DFT results

crystal & symmetry & theory & remark & result \\
\hline
Sc2VAsO8 & I-4m2 & PET-MAD-S 1.6 (machine-learned potential) & - & shear modulus (Hill average) 63.49 GPa; Young's modulus (Hill average) 167.6 GPa; highest zone-centre vibration of the computed cell 918.0 cm⁻¹; energy of mixing from ScVO4 and ScAsO4 in the I41/amd structure -3.191 meV/atom; Poisson's ratio (Hill average) 0.320; longitudinal speed of sound in a polycrystal 7.671 km/s \\
Fr3Cu3Sb2 & R-3m & PET-MAD-S 1.6 (machine-learned potential) & - & shear modulus (Hill average) 4.77 GPa; Young's modulus (Hill average) 13.40 GPa; elastic constant C11 31.90 GPa; elastic constant C12 14.80 GPa; elastic constant C13 21.16 GPa; elastic constant C33 37.46 GPa \\
Mo2WPt6CuNi2 & Cmmm & MACE-MPA-0 (machine-learned potential) & - & shear modulus (Hill average) 92.78 GPa; Young's modulus (Hill average) 244.8 GPa; highest zone-centre vibration of the computed cell 199.8 cm⁻¹; energy of mixing from Mo2WPt6Cu3 and Mo2WPt6Ni3 in the Cmmm structure 3.129 meV/atom; Poisson's ratio (Hill average) 0.319; longitudinal speed of sound in a polycrystal 4.616 km/s \\
TaW₂Mo₄ & #8 & EAM (force field) & - & shear modulus (Hill average) 121.4 GPa; Young's modulus (Hill average) 317.4 GPa; Poisson's ratio (Hill average) 0.307; longitudinal speed of sound in a polycrystal 5.628 km/s; transverse speed of sound in a polycrystal 2.968 km/s; elastic Debye temperature 391.6 K \\
Hf₃NbCN₂ & #44 & MACE-MPA-0 (machine-learned potential) & - & shear modulus (Hill average) 127.4 GPa; Young's modulus (Hill average) 324.1 GPa; Poisson's ratio (Hill average) 0.272; longitudinal speed of sound in a polycrystal 5.812 km/s; transverse speed of sound in a polycrystal 3.253 km/s; elastic Debye temperature 456.5 K \\
Ba₂SrO₃ & #71 & DFT (PBEsol) & - & shear modulus (Hill average) 42.42 GPa; Young's modulus (Hill average) 108.4 GPa; Poisson's ratio (Hill average) 0.278; longitudinal speed of sound in a polycrystal 4.854 km/s; transverse speed of sound in a polycrystal 2.692 km/s; elastic Debye temperature 332.2 K \\
TiTaCo₂Al₂Ni₂ & #8 & MACE-MPA-0 (machine-learned potential) & - & shear modulus (Hill average) 52.77 GPa; Young's modulus (Hill average) 142.8 GPa; highest zone-centre vibration of the computed cell 388.9 cm⁻¹; Poisson's ratio (Hill average) 0.354; longitudinal speed of sound in a polycrystal 5.328 km/s; transverse speed of sound in a polycrystal 2.536 km/s \\
TaRh & #123 & PET-OMAD-S (machine-learned potential) & - & shear modulus (Hill average) 81.04 GPa; Young's modulus (Hill average) 218.0 GPa; elastic constant C11 379.7 GPa; elastic constant C12 117.1 GPa; elastic constant C13 187.0 GPa; elastic constant C33 380.7 GPa \\
Y₃CuAl₃Si₂ & #189 & PET-OMAD-S (machine-learned potential) & - & shear modulus (Hill average) 54.86 GPa; Young's modulus (Hill average) 136.0 GPa; elastic constant C11 140.6 GPa; elastic constant C12 59.81 GPa; elastic constant C13 56.40 GPa; elastic constant C33 158.6 GPa \\
ordered Ta₀.₂Nb₀.₈ & #87 & PET-MAD-S 1.6 (machine-learned potential) & - & shear modulus (Hill average) 17.71 GPa; Young's modulus (Hill average) 50.44 GPa; elastic constant C11 135.4 GPa; elastic constant C12 100.8 GPa; elastic constant C13 96.06 GPa; elastic constant C33 140.9 GPa \\
CuAu₃Ag₆ & #5 & EAM (force field) & - & shear modulus (Hill average) 36.06 GPa; Young's modulus (Hill average) 98.78 GPa; highest zone-centre vibration of the computed cell 182.2 cm⁻¹; energy of mixing from Au2Ag3 and Cu2Ag3 in the Immm structure -11.07 meV/atom; Poisson's ratio (Hill average) 0.369; longitudinal speed of sound in a polycrystal 3.637 km/s \\
VIn₃Ga & #166 & MACE-MPA-0 (machine-learned potential) & - & shear modulus (Hill average) 33.19 GPa; Young's modulus (Hill average) 83.74 GPa; highest zone-centre vibration of the computed cell 257.8 cm⁻¹; energy of mixing from VGa4 and VIn4 in the Im-3m structure 13.76 meV/atom; Poisson's ratio (Hill average) 0.262; longitudinal speed of sound in a polycrystal 3.951 km/s \\
Ba₂Pd₂Se₃S & #6 & r2SCAN meta-GGA & - & shear modulus (Hill average) 17.33 GPa; Young's modulus (Hill average) 45.43 GPa; energy of mixing from BaPdS2 and BaPdSe2 in the Cmcm structure 5.151 meV/atom; Poisson's ratio (Hill average) 0.311; longitudinal speed of sound in a polycrystal 3.355 km/s; transverse speed of sound in a polycrystal 1.758 km/s \\
ScIn₂Al₂N₅ & #8 & r2SCAN meta-GGA & - & shear modulus (Hill average) 70.92 GPa; Young's modulus (Hill average) 186.1 GPa; Poisson's ratio (Hill average) 0.312; longitudinal speed of sound in a polycrystal 7.158 km/s; transverse speed of sound in a polycrystal 3.742 km/s; elastic Debye temperature 529.1 K \\
Zr₃ScCo₈Al₄ & #221 & MACE-MPA-0 (machine-learned potential) & - & shear modulus (Hill average) 65.00 GPa; Young's modulus (Hill average) 171.6 GPa; elastic constant C11 220.7 GPa; elastic constant C12 128.0 GPa; elastic constant C44 81.56 GPa; highest zone-centre vibration of the computed cell 302.6 cm⁻¹ \\
Ir2ZnAl & P4/mmm & SevenNet-0 (machine-learned potential) & - & shear modulus (Hill average) 34.34 GPa; Young's modulus (Hill average) 98.30 GPa; elastic constant C11 284.6 GPa; elastic constant C12 260.9 GPa; elastic constant C13 218.5 GPa; elastic constant C33 237.4 GPa \\
CsKO₈BrCl & #160 & HSE06 hybrid DFT & - & shear modulus (Hill average) 4.63 GPa; Young's modulus (Hill average) 12.40 GPa; energy of mixing from CsKO8Cl2 and CsKO8Br2 in the R-3m structure 1.261 meV/atom; Poisson's ratio (Hill average) 0.340; longitudinal speed of sound in a polycrystal 2.495 km/s; transverse speed of sound in a polycrystal 1.228 km/s \\
Bi₆Se₄S₂Te₃ & #8 & PET-OMat-S+D3(BJ) (machine-learned potential) & - & shear modulus (Hill average) 18.02 GPa; Young's modulus (Hill average) 46.39 GPa; highest zone-centre vibration of the computed cell 211.2 cm⁻¹; energy of mixing from Bi2Se2Te and Bi2S2Te in the R-3m structure -0.689 meV/atom; Poisson's ratio (Hill average) 0.287 \\
MoPd₅ & #189 & PET-OMAD-S (machine-learned potential) & - & shear modulus (Hill average) 72.06 GPa; Young's modulus (Hill average) 195.2 GPa; elastic constant C11 326.7 GPa; elastic constant C12 177.9 GPa; elastic constant C13 155.8 GPa; elastic constant C33 381.9 GPa \\
ordered SnSe₀.₅Te₀.₅ & #26 & r2SCAN meta-GGA & - & shear modulus (Hill average) 13.62 GPa; Young's modulus (Hill average) 33.55 GPa; Poisson's ratio (Hill average) 0.232; longitudinal speed of sound in a polycrystal 2.574 km/s; transverse speed of sound in a polycrystal 1.521 km/s; elastic Debye temperature 159.2 K \\
NaAgInGaTe₄ & #82 & PET-OMat-S+D3(BJ) (machine-learned potential) & - & shear modulus (Hill average) 5.13 GPa; Young's modulus (Hill average) 14.66 GPa; highest zone-centre vibration of the computed cell 212.4 cm⁻¹; energy of mixing from NaAgIn2Te4 and NaAgGa2Te4 in the I-42m structure -1.094 meV/atom; Poisson's ratio (Hill average) 0.428; longitudinal speed of sound in a polycrystal 2.831 km/s \\
CsRbAg₆Te₂S₂ & #8 & HSE06 hybrid DFT & - & shear modulus (Hill average) 4.68 GPa; Young's modulus (Hill average) 12.02 GPa; energy of mixing from CsRbAg6Te4 and CsRbAg6S4 in the C2/m structure 6.989 meV/atom; Poisson's ratio (Hill average) 0.283; longitudinal speed of sound in a polycrystal 1.849 km/s; transverse speed of sound in a polycrystal 1.017 km/s \\
AlB₂PAs₂ & #44 & r2SCAN meta-GGA & - & shear modulus (Hill average) 90.22 GPa; Young's modulus (Hill average) 215.4 GPa; Poisson's ratio (Hill average) 0.194; longitudinal speed of sound in a polycrystal 7.686 km/s; transverse speed of sound in a polycrystal 4.736 km/s; elastic Debye temperature 620.1 K \\
Sc4S5Se & C2/m & DFT (PBEsol) & - & shear modulus (Hill average) 31.45 GPa; Young's modulus (Hill average) 78.83 GPa; Poisson's ratio (Hill average) 0.253; longitudinal speed of sound in a polycrystal 5.409 km/s; transverse speed of sound in a polycrystal 3.109 km/s; elastic Debye temperature 370.3 K \\
Ga₂Ge₂O₇ & #15 & SevenNet-l3i5 (machine-learned potential) & - & shear modulus (Hill average) 48.17 GPa; Young's modulus (Hill average) 122.9 GPa; highest zone-centre vibration of the computed cell 866.4 cm⁻¹; Poisson's ratio (Hill average) 0.276; longitudinal speed of sound in a polycrystal 5.715 km/s; transverse speed of sound in a polycrystal 3.179 km/s \\
CaIr₂RhAl₄ & #166 & PET-OMat-S (machine-learned potential) & - & shear modulus (Hill average) 55.84 GPa; Young's modulus (Hill average) 139.4 GPa; elastic constant C11 249.0 GPa; elastic constant C12 90.62 GPa; elastic constant C13 45.68 GPa; elastic constant C33 90.68 GPa \\
Mg₆SSe₅ & #12 & PET-OMat-S (machine-learned potential) & - & shear modulus (Hill average) 42.55 GPa; Young's modulus (Hill average) 104.7 GPa; Poisson's ratio (Hill average) 0.230; longitudinal speed of sound in a polycrystal 5.585 km/s; transverse speed of sound in a polycrystal 3.308 km/s; elastic Debye temperature 399.3 K \\
Ca2ZrSnN4 & P2/m & MACE-MPA-0 (machine-learned potential) & - & shear modulus (Hill average) 97.54 GPa; Young's modulus (Hill average) 240.2 GPa; Poisson's ratio (Hill average) 0.231; longitudinal speed of sound in a polycrystal 7.231 km/s; transverse speed of sound in a polycrystal 4.277 km/s; elastic Debye temperature 592.8 K \\
CrAu8Ag2 & P-1 & PET-OMat-S (machine-learned potential) & not the ground state & shear modulus (Hill average) 24.41 GPa; Young's modulus (Hill average) 68.08 GPa; Poisson's ratio (Hill average) 0.395; longitudinal speed of sound in a polycrystal 2.984 km/s; transverse speed of sound in a polycrystal 1.244 km/s; elastic Debye temperature 160.9 K \\
chromium selenide bromide & #59 & rVV10 & - & shear modulus (Hill average) 21.92 GPa; Young's modulus (Hill average) 53.41 GPa; largest spin moment on one atom 2.962 μB; magnetocrystalline anisotropy (positive for an easy axis) -0.028 meV/atom; magnetocrystalline anisotropy per volume (positive for an easy axis) -0.185 MJ/m³; orbital moment of the most magnetic element 0.001 μB \\
Ir₂Ni₃Pt₉Ag₂ & #139 & PET-OMat-S (machine-learned potential) & - & shear modulus (Hill average) 72.52 GPa; Young's modulus (Hill average) 195.1 GPa; highest zone-centre vibration of the computed cell 210.2 cm⁻¹; energy of mixing from IrNi6Ag and IrPt6Ag in the P4/mmm structure -40.65 meV/atom; Poisson's ratio (Hill average) 0.345; longitudinal speed of sound in a polycrystal 4.161 km/s \\
SnGe₂SiSe₇S & #1 & PET-OMat-S (machine-learned potential) & - & shear modulus (Hill average) 9.50 GPa; Young's modulus (Hill average) 23.38 GPa; highest zone-centre vibration of the computed cell 487.9 cm⁻¹; energy of mixing from SnGe2SiSe8 and SnGe2SiS8 in the P2 structure -2.169 meV/atom; Poisson's ratio (Hill average) 0.230; longitudinal speed of sound in a polycrystal 2.594 km/s \\